Calculated properties

H transfer from CH3OH* to Me-amd* to form HMe-amd* and CH3O* on Co(0001), HMe-amd: N,N'-dimethylacetamidine, Me-amd: N,N'-dimethylacetamidinate; harmonic transition-state theory on rev-vdW-DF2 (remark: this method missed its lab check on barriers); log10 of the site-normalized forward rate constant in s⁻¹ at unit coverages, 200 °C: 11.1; log10 of the site-normalized forward rate constant in s⁻¹ at unit coverages, 300 °C: 11.2; log10 of the site-normalized forward rate constant in s⁻¹ at unit coverages, 400 °C: 11.3; 300 °C reverse rate constant per site at unit coverages, log10(k/s⁻¹): 9.9